Simulation summary

Q³ α-cristobalite SiO₂(101) surface (4.9 SiOH nm⁻²), band of the bend of OH bonded to Si (mixed with the Si-O stretch of O bonded to Mg and Si; one mode per cell) at the reacting site after the step O-SiMe3* + MgCp2 → O-Mg(C5H5)* + Si(C5H5)Me3 (earlier: SiMe3(NMe2) binds at O-H and loses NMe2 as HNMe2), 1.6 nm² cell
functional: rev-vdW-DF2
remark: not checked against measurements; the product may have lower forms
IR intensity per cell with the field normal to the surface: 61 km/mol

(0001) surface of β-Si₃N₄ bearing 6.0 NH₂ and 6.0 NH per square nanometer, band of the scissor of NH2 bonded to Hf and Si (mixed with the scissor of NH2 bonded to Hf; 3 modes per cell) at the reacting site after the step N-HfCl2(NH2)* + NH3 → N-HfCl(NH2)2* + HCl (earlier: HfCl4 binds at N-H and loses Cl as HCl, then NH3 replaces the grafted group's Cl with NH2, releasing HCl), 1.5 nm² cell
functional: r²SCAN+rVV10
remark: not checked against measurements; the product may have lower forms
IR intensity per cell with the field normal to the surface: 17 km/mol

hydroxylated monoclinic HfO2(-111), with 2.3 terminal OH and 2.3 bridging OH per nm², band of the bend of OH bonded to two Hf (mixed with the symmetric Hf-O stretch of OH bonded to two Hf; the 6th highest in wavenumber of 6 such; one mode per cell) at the reacting site after the step O-H* + TaCl5 → O-TaCl4* + HCl, 1.3 nm² cell
functional: PBEsol
remark: not checked against measurements; the product may have lower forms; less sure, as it couples to atoms that were held
IR intensity per cell with the field normal to the surface: 0.0 km/mol

bare α-Al₂O₃(0001) slab, band of the Hf-Cl stretch of Cl bonded to Hf (mixed with the motion of the slab's own bonds; 2 modes per cell) at the reacting site before the step HfCl3* → HfCl2* + Cl* (earlier: HfCl4 dissociates at its bond to Cl), 1.4 nm² cell
functional: PBEsol
remark: not checked against measurements; other bonds also changed, which the equation doesn't show; less sure, as it couples to atoms that were held
IR intensity per cell with the field normal to the surface: 27 km/mol

Si(100)-(2×1) with the dangling bond of each dimer atom saturated by H, band of the symmetric stretch of H bonded to two B (the lower in wavenumber of 2 such; one mode per cell) at the reacting site after the step Si-H* + B2H6 → Si-B2H5* + H2, 1.2 nm² cell
functional: r²SCAN+rVV10
remark: not checked against measurements; the product may have lower forms
IR intensity per cell with the field normal to the surface: 0.2 km/mol